Computed values

Compound & Space group & System & Theory & Remark & Result \\
\hline
Cd3 Li1 Pt4 & I4/mmm & using the Cd$_3$Pt$_4$In cell parameters & DFT-r2SCAN & without LO-TO splitting & top zone-centre optical mode 315 1/cm \\
Cu1 Hf1 S4 Y1 & Imma & - & GAM & - & reciprocal of the direction-averaged inverse hole effective mass 0.415 m_0 \\
Ge2 Nb1 Sb2 Zr1 & P4mm & - & MS-PBEl & - & ΔH$_f$ -0.54 eV per atom \\
Ga2 Mg1 Se4 & I-42m & - & PET-OMat-S (machine-learned potential) & - & softest optical mode frequency at q = 0 (negative if unstable) 81.15 1/cm; average lattice thermal conductivity at 300 K 8.575 W/m-K; basal-plane (⊥ c) lattice thermal conductivity at T = 300 K 10.16 W/m-K; c-axis phonon thermal conductivity κ$_{ph}$ at T = 300 K 5.405 W/m-K; average lattice thermal conductivity of the isotopically pure crystal at 300 K 8.877 W/m-K \\
Bi1 Mg2 Rb2 Sb1 & P4mm & - & DFT-PBEsol & without LO-TO splitting & top zone-centre optical mode 251 1/cm \\
AuAlSeS & P-1 & - & DFT-HSE06 & - & calculated band gap 1.38 eV \\
Ir1 Ru3 & P6$_3$/mmc & - & DFT (LDA) & - & density of states within about 0.4 eV of the Fermi energy 0.854 states/eV per atom \\
Hf1 Zn1 & P4/mmm & - & PET-MAD-S 1.6 (machine-learned potential) & - & ΔH$_f$ -0.24 eV per atom \\